formula & symmetry & case & method & remark & result \\
\hline
AuInTe$_2$(001) surface & #121 & film thickness 20.7 Å & optPBE-vdW & doubtful: the cell may not be fully relaxed & valence band maximum below the vacuum level 5.71 eV \\
Ca$_5$Au$_2$Sn & #69 & - & r2SCAN+SOC & - & electronic density of states near the Fermi level (within about 0.4 eV) 0.607 states/eV per atom \\
Sr$_4$PSbCl$_2$ & #10 & - & PET-MAD-S 1.6 (machine-learned potential) & - & bulk modulus K 29 GPa \\
Sc$_2$NiGa & #123 & neutral $\mathrm{V_{Ni}}$, calculated in a cell of 32 atoms & r²SCAN & - & mean outward displacement of first-shell atoms from the defect site -0.023 angstrom; largest host-atom relaxation distance 0.076 angstrom \\